Computed values

LaNi$_2$Al$_5$ in Immm; PBEsol+DMFT; largest persistent d-electron local moment in the paramagnet: 0.018 μ_B; largest unscreened (instantaneous) d-shell local moment: 0.943 μ_B; quasiparticle mass enhancement: 1.061